DFT results

tetragonal AuCs2PBr6 in P4/mmm, no. 123
functional: MS2
mean density of states in a window of roughly ±0.2 eV centred on EF: 0.130 states/eV per atom

orthorhombic CoFeB2 in Pmc21, no. 26
functional: PBEsol
mean density of states in a window of roughly ±0.2 eV centred on EF: 0.573 states/eV per atom
spin polarization ratio near the Fermi energy: -65.06 %
max. atomic spin moment ms: 0.994 μ_B

hexagonal Rh9Mo in P-6m2, no. 187
functional: PBE
mean density of states in a window of roughly ±0.2 eV centred on EF: 1.394 states/eV per atom

tetragonal NbZrC2 in P4/mmm, no. 123
functional: PBE
mean density of states in a window of roughly ±0.2 eV centred on EF: 0.318 states/eV per atom
average Fermi velocity: 6.662 10⁵ m/s

orthorhombic ordered PtGe0.5Si0.5 in Pmn21, no. 31, (010) biaxial strain, ε = +0.75%
functional: AM05
remark: doubtful: the k-mesh, or the interpolation on it, may be too coarse
mean density of states in a window of roughly ±0.2 eV centred on EF: 0.250 states/eV per atom

cubic BiCoAg2 in Fm-3m, no. 225
functional: r²SCAN
remark: doubtful
mean density of states in a window of roughly ±0.2 eV centred on EF: 0.344 states/eV per atom
average Fermi velocity: 6.261 10⁵ m/s
spin polarization ratio near the Fermi energy: -0.97 %

Nb2TiC3 in Immm
functional: PBE
mean density of states in a window of roughly ±0.2 eV centred on EF: 0.331 states/eV per atom

Cu2AlSe2 in I4/mmm, on the lattice of Cu2TlSe2
functional: PBEsol
mean density of states in a window of roughly ±0.2 eV centred on EF: 0.508 states/eV per atom
unscreened plasma energy averaged over polarisation directions: 3.575 eV
unscreened plasma energy in the basal plane: 3.782 eV
Drude plasma frequency for light polarized along c: 3.119 eV
product of resistivity and electron mean free path, averaged over directions: 17.89 10⁻¹⁶ Ω m²
basal-plane resistivity scaling figure of merit (ρ0λ): 15.69 10⁻¹⁶ Ω m²

HfTa2C3 in Immm
functional: PW91
mean density of states in a window of roughly ±0.2 eV centred on EF: 0.280 states/eV per atom

trigonal PtSnTe4 in P-3m1, no. 164
functional: LDA+SOC
mean density of states in a window of roughly ±0.2 eV centred on EF: 0.511 states/eV per atom

SrGeCO in R3m
functional: PBEsol
mean density of states in a window of roughly ±0.2 eV centred on EF: 1.157 states/eV per atom
average Fermi velocity: 1.722 10⁵ m/s

tetragonal NbTiSr2O6 in P4/mmm, no. 123
functional: PW91
mean density of states in a window of roughly ±0.2 eV centred on EF: 0.200 states/eV per atom

orthorhombic Ag2Mg in Immm, no. 71
functional: LDA
mean density of states in a window of roughly ±0.2 eV centred on EF: 0.294 states/eV per atom
average Fermi velocity: 12.32 10⁵ m/s

ScCd in Pm-3m, on the lattice of AuCd
functional: r2SCAN+rVV10
mean density of states in a window of roughly ±0.2 eV centred on EF: 0.884 states/eV per atom
average Fermi velocity: 3.686 10⁵ m/s

tetragonal RuCoSi2 in P4mm, no. 99
functional: PBEsol
mean density of states in a window of roughly ±0.2 eV centred on EF: 0.653 states/eV per atom
average Fermi velocity: 2.560 10⁵ m/s

tetragonal PbNbBa2O6 in P4/mmm, no. 123
functional: PBE
mean density of states in a window of roughly ±0.2 eV centred on EF: 0.087 states/eV per atom

Cd2SSe in R-3m
functional: PBEsol
remark: doubtful
mean density of states in a window of roughly ±0.2 eV centred on EF: 0.115 states/eV per atom

tetragonal PbLi2NAs in P4/mmm, no. 123
functional: LDA
mean density of states in a window of roughly ±0.2 eV centred on EF: 0.498 states/eV per atom

monoclinic NbTa2HfC4 in Cm, no. 8, (001) biaxial strain, ε = -2.25%
functional: r²SCAN
mean density of states in a window of roughly ±0.2 eV centred on EF: 0.292 states/eV per atom
strain energy: 26.81 meV per atom
direction-averaged in-plane stress σip (positive for tension): -17.13 GPa

alpha-Ta2C, (0001) biaxial strain, ε = -2%
functional: LAK
mean density of states in a window of roughly ±0.2 eV centred on EF: 0.205 states/eV per atom
average Fermi velocity: 5.272 10⁵ m/s

monoclinic RhRu2 in C2/c, no. 15
functional: PW91
mean density of states in a window of roughly ±0.2 eV centred on EF: 0.893 states/eV per atom

Ta2TiW2C5 in C2/m
functional: revTPSS
mean density of states in a window of roughly ±0.2 eV centred on EF: 0.330 states/eV per atom

FeB-type TiSi in Pnma, +3% biaxial strain in the (100) plane
functional: PBE
mean density of states in a window of roughly ±0.2 eV centred on EF: 0.326 states/eV per atom

tetragonal AgTi2 in I4/mmm, no. 139
functional: r²SCAN
mean density of states in a window of roughly ±0.2 eV centred on EF: 0.592 states/eV per atom
average Fermi velocity: 3.594 10⁵ m/s